Calculated properties

An aluminum atom occupying a tin lattice site (Al_Sn) (9-fold site) in La10Sn4O3 (lanthanum tin oxide) (I4/mmm) (1 in 8) was studied in LDA, where its DOS within ~0.4 eV of E_F equals 0.819 states/eV per atom. Within r2SCAN+SOC, the neutral copper vacancy (V_Cu) (6-fold site) in Cu7BiO12 (copper bismuth oxide) (Im-3) (40-atom cell) is found to have a DOS within ~0.4 eV of E_F of 0.465 states/eV per atom.